{"formula": "Mo6Cr7", "sg": "R-3m", "case": "(10-11) surface, 8.2 Å film", "xc": "PBEsol", "mean density of states in a window of roughly ±0.2 eV centred on E_F [states/eV per atom]": 1.196}
{"formula": "tetragonal AgCuIn₂Se₄", "sg": "I4̄2m, tetragonal", "case": "(100) surface, 11.8 Å film", "xc": "HSE06", "remark": "doubtful: it includes the strain energy of another functional's geometry", "specific surface energy [J/m^2]": 0.77}
{"formula": "trigonal CaMg₃Al₈", "sg": "P3m1, trigonal", "case": "gallium substituting for aluminum (site 4 of 4), 1 in 24", "xc": "HSE06", "remark": "doubtful: it includes the strain energy of another functional's geometry", "substitution energy E_sub [eV]": -0.15}
{"formula": "tetragonal Hf₅Se₄", "sg": "I4/m, tetragonal", "case": "sulfur substituting for selenium, 1 in 12", "xc": "r2SCAN+SOC", "mean density of states in a window of roughly ±0.4 eV centred on E_F [states/eV per atom]": 0.479}